First-principles data

## K2SnH6 (Fm-3m)
mBEEF results
mean electron mass: 0.43 electron masses

## Ba3Bi4O9 (R32, #155)
GAM results
mean electron mass: 1.86 electron masses

## Mg2Hg2S3Se (P3m1, #156)
GLLB-SC results
mean electron mass: 0.14 electron masses

## MgZn2S2Se (I-4m2, #119)
PBEsol results
mean electron mass: 0.17 electron masses

## BaB2SiS6 (P1, #1)
r2SCAN results
mean electron mass: 0.53 electron masses

## SrLa2SnO6 (R3, #146)
HSEsol+SOC results
mean electron mass: 0.49 electron masses

## BaCaGeS4 (P21/m)
AM05 results
mean electron mass: 0.83 electron masses

## ordered Ga0.4Al0.6As (Cm, #8)
r2SCAN results
remark: doubtful
mean electron mass: 0.34 electron masses